DFT results

At the TASK level, a near-interface C dangling bond (three C–Si back bonds) in SiO2/4H-SiC(11-20) after F addition (0.9 Å into the 4H-SiC from interface 2) (remark: one site in one model; shallow levels aren't counted; a lower structure may be missing; the passivant doesn't stay bonded at the defect; the defect moves or rebonds away from this site; its rebonding leaves an atom further out short of a bond; its depth differs with its charge) shows a stable charge with the Fermi level at the VBM of 4H-SiC of 0.00 e and a stable charge with the Fermi level at the CBM of 4H-SiC of -2 e.
At the LDA on r2SCAN+rVV10 geometries level, a shorted capacitor of polar (Pca21) HfO2 (001) between Mo(110) electrodes (8 cation planes thick, bcc Mo strained to fit the film, abrupt single-domain model, polarization counted from cubic fluorite, with 1/2 H added for each outermost cation at its top interface, polarized away from the top interface) (remark: not checked against measurements) shows an out-of-plane electric field in the film (negative if it opposes the polarization) of 3.0 MV/cm.